{"compound": "BaCdCo2O5", "space_group": "P4/mmm", "method": "r2SCAN+U+rVV10", "enthalpy of formation [eV atom⁻¹]": -1.54}
{"compound": "CuIrF7", "space_group": "C2/m", "method": "r²SCAN", "enthalpy of formation [eV atom⁻¹]": -1.70}
{"compound": "LaMnH3", "space_group": "P4/mmm", "method": "r²SCAN", "enthalpy of formation [eV atom⁻¹]": -0.31}
{"compound": "CrVMoO6", "space_group": "P4_2nm", "method": "r2SCAN+U", "enthalpy of formation [eV atom⁻¹]": -2.26}
{"compound": "SrZrN2", "space_group": "R-3m", "method": "rev-vdW-DF2", "enthalpy of formation [eV atom⁻¹]": -1.53}
{"compound": "NaLaTc2O6", "space_group": "R32", "method": "HSE06", "enthalpy of formation [eV atom⁻¹]": -2.17}
{"compound": "FeV2Se4", "space_group": "C2/m", "method": "r2SCAN+rVV10", "enthalpy of formation [eV atom⁻¹]": -0.81}
{"compound": "AgAl3S5", "space_group": "P1", "method": "r2SCAN+rVV10", "enthalpy of formation [eV atom⁻¹]": -1.08}
{"compound": "Co2SeI2", "space_group": "I-4m2", "method": "r2SCAN+rVV10", "enthalpy of formation [eV atom⁻¹]": -0.25}
{"compound": "GdScWO6", "space_group": "Pna2_1", "method": "PBE0", "enthalpy of formation [eV atom⁻¹]": -3.09}
{"compound": "Zr3Te2", "space_group": "I4/mmm", "method": "r2SCAN+D4", "enthalpy of formation [eV atom⁻¹]": -0.85}
{"compound": "GeS2Br6F6", "space_group": "Pa-3", "method": "r2SCAN+D4", "enthalpy of formation [eV atom⁻¹]": -1.15}
{"compound": "MnAsO4", "space_group": "P-1", "method": "r2SCAN+U", "enthalpy of formation [eV atom⁻¹]": -1.64}
{"compound": "Lu4AgCu3O12", "space_group": "Pm", "method": "r²SCAN", "enthalpy of formation [eV atom⁻¹]": -2.18}
{"compound": "K3AgS2", "space_group": "P4_2/mcm", "method": "HSEsol", "enthalpy of formation [eV atom⁻¹]": -0.94}
{"compound": "Ba3MnO4", "space_group": "Immm", "method": "r2SCAN+U", "enthalpy of formation [eV atom⁻¹]": -2.49}